According to DFT-r2SCAN, In2Ga2Al3P7 (space group I-4m2) (remark: doubtful) has an electron effective mass m* of 0.35 m_0.